Computed values

## slab model of the orthorhombic Pca21 HfO2 (101) surface (free-standing, 8 cation layers), polar c axis, coverage of 3 NH3 per 36 Å² on each face
r2SCAN+rVV10 results
remark: not checked against measurements; it may have no barrier to the lower form; some molecules are loosely bound and turn easily; sensitive to the arrangement of H; only metastable
vacuum level at the polarization's positive face minus that at its negative face: -2.51 eV
change in ionisation energy from the bare film (from the bulk band edge, mean of both faces): -1.34 eV

## slab model of the orthorhombic Pca21 Hf0.5Zr0.5O2 (111) surface (free-standing, 5 cation layers), c as the polar axis, Hf and Zr alternating plane by plane, 1 O removed from each face of the 45 Å² slab cell with 2 Cl added for each one
LDA on r2SCAN+rVV10 geometries results
remark: not checked against measurements; it may have no barrier to the lower form; only metastable
vacuum level at the polarization's positive face minus that at its negative face: -2.00 eV

## a free-standing (111) film of 5 cation layers cut from polar orthorhombic (Pca21) ZrO2, polar axis c, at +3% biaxial strain, with 1 × (OH⁻ added on the positive face and H⁺ added on the negative face) per 49 Å² cell
r2SCAN on r2SCAN+rVV10 geometries results
remark: not checked against measurements; sensitive to the arrangement of H
vacuum level at the polarization's positive face minus that at its negative face: 0.80 eV